DFT results

Formula & System & Method & Remark & ²⁹Si HFC Axx (principal value of smallest magnitude) [MHz] & Intermediate-magnitude principal value of the ²⁹Si hyperfine tensor [MHz] & ²⁹Si A-tensor eigenvalue of greatest magnitude [MHz] \\
\hline
4H-SiC & pair made of a Ti-for-Si substitution and a N-for-C substitution (Ti_Si–N_C), 4H polytype, charge 0, spin 1/2, on the hexagonal site of C and the quasi-cubic site of Si, about Cs symmetry, nucleus: Si with 4 C at 1.85 to 1.91 Å, 3.22 Å from the atom with the most spin, mean of 2 alike & DFT-HSE06 & the isotropic part lacks core polarization & -10.4 & -11.1 & -12.7 \\